- Fe5CoPt4 [Pmmm], (110) surface, 8.6 Å film: vdW-DF2 work function Φ 5.4 eV
- Sc₄BBi₂ [I4/mmm, no. 139], antimony substituting for bismuth, 1 in 10: DFT-r2SCAN substitutional energy -0.5 eV
- sodium cadmium germanide Na₆CdGe₂ [C2/m, no. 12]: DFT-r2SCAN density of states within about 0.2 eV of the Fermi energy 0.068 states/eV per atom
- intermetallic CoAu₃Al₆ [P3m1, no. 156], neutral vacant gold site (next to 8 Al and 3 Au), 40-atom cell: optB86b-vdW density of states within about 0.4 eV of the Fermi energy 0.251 states/eV per atom
- (101̄1) intermetallic Ni₂CuAl₄ surface [R3̄m, no. 166], 10.4 Å film: DFT (LDA) work function Φ 4.4 eV
- BaRu2O6 [P-31m], (11-20) surface, 7.9 Å film: DFT-r2SCAN E_surf 0.7 J m-2
- MgNi6P4 [P-6m2]: DFT-r2SCAN calculated density 6.418 g/cm³, average nearest-neighbor distance ⟨dNN⟩ 2.284 Å, cell length a 6.618 Å, cell length c 3.413 Å, average distance from P to its 6 nearest neighbors 2.300 Å
- (110) intermetallic Ir₄RhAl₅ surface [P4/mmm, no. 123], 6.3 Å film: DFT (LDA) work function Φ 5.2 eV
- V2IrC [P63/mmc], neutral O interstitial, 32-atom cell: DFT (LDA) density of states within about 0.4 eV of the Fermi energy 0.634 states/eV per atom
- intermetallic Pt₅Cu₄ [P1, no. 1], gold substituting for copper (site 1 of 4), 1 in 16: WC density of states within about 0.4 eV of the Fermi energy 0.831 states/eV per atom
- yttrium iron platinum germanide Y₂FePt₃Ge₄ [P4̄m2, no. 115], iridium substituting for platinum (4-fold site), 1 in 12: vdW-DF-cx (remark: doubtful: it includes the strain energy of another functional's geometry) substitutional energy 0.3 eV
- PdAu2Sn4 [C2/m], (010) surface, 10.4 Å film: HSE12s (remark: doubtful: it includes the strain energy of another functional's geometry) E_surf 0.8 J m-2
- intermetallic TiAlCoCu₂ [Cmcm, no. 63]: DFT-r2SCAN density of states within about 0.4 eV of the Fermi energy 0.273 states/eV per atom, spin polarization near the Fermi level 44.49 %, max. atomic spin moment ms 1.212 μB, formation energy referenced to the I4/mmm phases of Ti₂CoCu₂ and Al₂CoCu₂ -137.4 meV atom⁻¹
- Sc₅SeS₅ [P1̄, no. 2]: BEEF-vdW density of states within about 0.4 eV of the Fermi energy 0.408 states/eV per atom
- intermetallic Co₁₀NiCu [P3m1, no. 156]: optB88-vdW density of states within about 0.4 eV of the Fermi energy 1.019 states/eV per atom, spin polarization near the Fermi level -44.82 %, max. atomic spin moment ms 1.571 μB
- rubidium thallium sulfide RbTlS [P3m1, no. 156], iodine substituting for sulfur, 1 in 9: DFT-HSE06 computed largest energy gap near the Fermi level 1.977 eV, computed energy of the lowest unoccupied state relative to the highest occupied state 0.000 eV
- MgSc2RuC [P4/mmm]: HISS density of states within about 0.4 eV of the Fermi energy 0.204 states/eV per atom
- intermetallic Ta₄CoAl [P4/mcc, no. 124], neutral interstitial oxygen, 24-atom cell, from the pure elements: DFT-HSE06 (remark: doubtful: it includes the strain energy of another functional's geometry) ΔEf -2.5 eV
- intermetallic Hf₅VRu₄ [P4/mmm, no. 123]: PET-OMat-S (machine-learned potential) (remark: not the ground state; without LO-TO splitting) top zone-centre optical mode 223 cm^-1
- (101̄0) Ge₅Si surface [P6̄2m, no. 189], 11.9 Å film, hydrogen-capped: SCAN electron affinity 3.5 eV
- intermetallic TaRuRh₂ [P4/mmm, no. 123], platinum substituting for ruthenium, 1 in 8: DFT-PBEsol substitutional energy -1.1 eV
- intermetallic AgInSn₂ [P4/mmm, no. 123]: mBEEF density of states within about 0.4 eV of the Fermi energy 0.391 states/eV per atom
- barium silver selenide Ba₂Ag₂Se₃ [P1̄, no. 2], nickel substituting for silver (site 2 of 2), 1 in 8: DFT-HSE06 computed largest energy gap near the Fermi level 1.805 eV, computed energy of the lowest unoccupied state relative to the highest occupied state 1.805 eV, net spin magnetisation per cell 1 μB, max. atomic spin moment ms 0.985 μB
- Hf2Ni3CuAl2 [P3m1], (11-20) surface, 6.1 Å film: DFT-r2SCAN E_surf 2.2 J m-2
- (110) intermetallic Ir₃InAl₂ surface [P4/mmm, no. 123], 4.2 Å film: DFT-r2SCAN average nearest-neighbor distance ⟨dNN⟩ 2.597 Å, film thickness measured between the outermost atomic centers 2.555 Å, shortest interatomic distance 2.538 Å
- MgCdHg2Te4 [R3m], (11-20) surface, 4.6 Å film: r2SCAN+SOC (remark: doubtful: it includes the strain energy of another functional's geometry) E_surf 0.2 J m-2
- magnesium cadmium mercury selenide MgCdHg₂Se₄ [I4̄2m, no. 121], silver substituting for cadmium, 1 in 4: DFT-r2SCAN cell length a 6.083 Å, cell length c 12.26 Å, avg. dopant–NN distance (4 neighbors) 2.621 Å, relative variation of the volume per atom -0.554 %
- iron niobium sulfide FeNb₂S₆ [C2/m, no. 12]: rVV10 lowest ω_opt(Γ) (< 0 if imaginary) -42.32 cm^-1
- SrPdAl3 [I4mm], (100) surface, 8.7 Å film: DFT-HSE06 (remark: doubtful: it includes the strain energy of another functional's geometry) E_surf 1.0 J m-2
- yttrium aluminum nitride Y₆Al₂N [Fm3̄m, no. 225], (111) surface, 21.9 Å film: DFT-HSE06 (remark: doubtful: it includes the strain energy of another functional's geometry) E_surf 1.1 J m-2
- Zn₆S₃Se₂Te [Cm, no. 8], chlorine substituting for sulfur (site 2 of 3), 1 in 9: DFT-r2SCAN substitutional energy 1.7 eV
- Hf5ScRu4Ni2 [I4/mmm]: DFT-PBEsol density of states within about 0.4 eV of the Fermi energy 0.612 states/eV per atom, Hill-averaged shear modulus GH 75.81 GPa, polycrystalline Young's modulus (Hill) 199.9 GPa, max. Γ phonon freq. (computed cell) 274.2 cm^-1, formation energy referenced to the P4/mmm phases of Sc₃Ru₂Ni and Hf₃Ru₂Ni -12.04 meV atom⁻¹, isotropic Poisson ratio (VRH) 0.319